Computed values

| compound | space group | measured | functional | remark | result |
|---|---|---|---|---|---|
| Y3Ni8Ir | R-3m | - | r2SCAN | - | G-modulus 61.0 GPa; elastic modulus (E) 162 GPa; Poisson's ratio 0.32; density 8.86 g/cc; incompressibility K 154 GPa; universal elastic anisotropy index 0.25 |
| VAgAu6 | P4/mmm | - | HSE06 | - | calculated band-gap energy 0.00 eV |
| Tl4Cd3F10 | I4/mmm | - | r²SCAN shifted to the HSE06 gap | - | RI (long-wavelength limit) 1.78; electronic contribution to the dielectric constant 3.16; optical constant n at 589 nm 1.81; birefringence in the long-wavelength limit 0.011; birefringence value (Δn) at λ = 589 nm 0.012; Abbe no. 31 |
| Ni4CuSi | C2/m | - | r2SCAN | metallic, and in good metals electrons carry most of the heat | Pugh's ratio B/G 3.14; longitudinal sound velocity 5.97 km s⁻¹; transverse sound velocity 2.82 km s⁻¹; Debye sound velocity vD 3.18 km s⁻¹; Debye characteristic temperature 430 K; minimum phonon thermal conductivity 1.3 W m-1 K-1 |
| Sr5O(AsO4)3 | P63/m | - | r2SCAN | - | energy above the convex hull 21 meV per atom; cohesive energy Ec 5.06 eV per atom; density 4.45 g/cc |
| sylvite (potassium chloride) | - | cohesive energy = 3.21 eV per atom, density = 1.984 g/cm³ (single crystal, 293 K) | r²SCAN+rVV10 | - | energy above the convex hull 0.0 meV per atom; cohesive energy Ec 3.41 eV per atom; density 2.04 g/cc |
| Mg8Ir2In | Cm | - | r2SCAN | - | lightness (L*) 82; CIELAB a* (+ red, − green) 2; CIELAB b* -3; chroma C* 3 |
| NiPt3 | I4/mmm | - | r2SCAN | - | plasma energy 5.98 eV; root-mean-square Fermi velocity 4.11 ×10⁵ m/s; ρλ 6.57 ×10⁻¹⁶ Ω m²; lowest plasma frequency ωp 5.60 eV; maximum plasma energy ħω_p 6.15 eV; ρ × λ (best axis) 6.12 ×10⁻¹⁶ Ω m² |
| KLi2(OH)3 | P21/m | - | r²SCAN+rVV10 | - | Pugh's ratio B/G 1.85; longitudinal sound velocity 5.70 km s⁻¹; transverse sound velocity 3.20 km s⁻¹; Debye sound velocity vD 3.56 km s⁻¹; Debye characteristic temperature 506 K; minimum phonon thermal conductivity 1.5 W m-1 K-1 |
| KPuF6 | P-31c | - | r2SCAN | - | n-type DOS effective mass 36 mₑ; 300 K effective density of conduction-band states NC 5.3e+21 per cm³; separation between the lowest conduction band and the next one of the same spin 0.00 eV; opposite-spin CB edge relative to the overall CB minimum 0.33 eV; mh* (DOS) 43 mₑ; effective density of states in the valence band at 300 K 7e+21 per cm³ |
| EuPd | Cmcm | - | r2SCAN | - | net spin moment 0.00 μ_B/atom |
| BaMgAlGe2 | I-4m2 | - | r2SCAN | - | heat of formation -0.49 eV per atom |
| Fe3CoSi4 | R3 | - | r2SCAN | - | saturation magnetisation μ_0M_s 0.43 T; P(EF) -71 % |
| C16H13BrO2 | P21 | - | r²SCAN+rVV10 | - | valence-band separation Ev1 − Ev2 0.00 eV |
| CaN2Br2 | C2/m | - | r²SCAN+rVV10 | - | nitrogen 2p occupation number per atom 3.0; occupied N 2p band center relative to the valence band maximum -4.04 eV; bromine 4p occupation number per atom 5.7; occupied Br 4p band center relative to the valence band maximum -0.85 eV |
| Cs2PbTa6Cl18 | R-3 | - | r2SCAN | - | G-modulus 12.1 GPa; elastic modulus (E) 30.7 GPa; Poisson's ratio 0.26; density 5.23 g/cc; incompressibility K 21.5 GPa; universal elastic anisotropy index 0.90 |
| Ac6BiO12 | R-3 | - | r2SCAN | - | net spin moment 0.05 μ_B/atom |
| Sc3Mg2Ru | Cmmm | - | r2SCAN | - | average volume per atom 20.9 Å³ per atom |
| Sc8As3NS3 | R-3m | - | r2SCAN | - | interband imaginary permittivity ε″ at 0.5 eV 40; interband imaginary permittivity ε″ at 0.75 eV 15; interband imaginary permittivity ε″ at 1 eV 16; interband imaginary permittivity ε″ at 1.25 eV 12; interband imaginary permittivity ε″ at 1.5 eV 8.4; interband imaginary permittivity ε″ at 2 eV 6.8 |
| TiIrGa | P-62m | - | r2SCAN | - | heat of formation -0.86 eV per atom |
| ordered AgGa1.5Al1.5 | C2/m | - | r2SCAN | - | unscreened intraband plasma energy 7.87 eV; lowest principal unscreened plasma frequency 6.19 eV; lowest bulk plasmon energy 13.60 eV; LSPR quality factor −ε′/ε″ (λ = 633 nm) 1.2; solar absorptance at zero transmittance 17 %; daylight transmission at 10 nm thickness 12 % |
| Hf2CoP2 | P63/mmc | - | r2SCAN | - | heat of formation -1.17 eV per atom |
| CuCN2 | Cmcm | - | r2SCAN | - | calculated direct band gap deformation potential ∂Eg,dir/∂ln V -0.04 eV; log-log slope of magnetic moment versus volume 0.20 |
| Nb2Te3O11 | P21212 | - | r2SCAN | - | dE_g/dP -53.4 meV/GPa; calculated ∂Eg/∂(ln V) 3.01 eV; calculated direct band gap deformation potential ∂Eg,dir/∂ln V 3.01 eV; incompressibility K 56.5 GPa |
| SrMgIn6 | Amm2 | - | r2SCAN | - | lightness (L*) 89; CIELAB a* (+ red, − green) 1; CIELAB b* 1; chroma C* 1 |
| Na3CuH4 | Pmn21 | - | HSE06 | - | calculated band-gap energy 3.22 eV |
| Ni2HfAl | P63/mmc | - | r2SCAN | - | abs(CQ) for Hf 1434 MHz; highest pure quadrupole resonance frequency of hafnium 307 MHz; electric field gradient (EFG) Vzz at aluminum nuclei 4.01 ×10²¹ V/m²; ηQ(Al) 0.00; abs(CQ) for Al 14.2 MHz; highest pure quadrupole resonance frequency of aluminum 4.26 MHz |
| K3RuO5 | P3121 | - | r2SCAN | - | mean Bader basin volume V_Bader of K 19.4 Å3; mean Bader basin volume V_Bader of Ru 10.7 Å3; mean Bader basin volume V_Bader of O 16.9 Å3 |
| Li4Ba | P63/mmc | - | r2SCAN | - | mean Bader basin volume V_Bader of Li 5.6 Å3; mean Bader basin volume V_Bader of Ba 44.5 Å3 |
| NbVMn2 | P4/mmm | - | r2SCAN | - | real part of the relative permittivity at 633 nm 5.9; absorptive part ε2 of the complex permittivity for 633 nm light 18 |
| NaOsCl5 | C2/c | - | r²SCAN+rVV10 | - | dNN(Os–Cl) 2.28 Å; dNN(Na–Cl) 2.68 Å |
| ZrTa2W | P4/mmm | - | r2SCAN | - | σ_abs/V for a small spherical nanoparticle in water at λ = 400–700 nm 13 μm²/μm³; σ_abs/V for a small spherical nanoparticle in water at λ = 700–1350 nm 5.0 μm²/μm³ |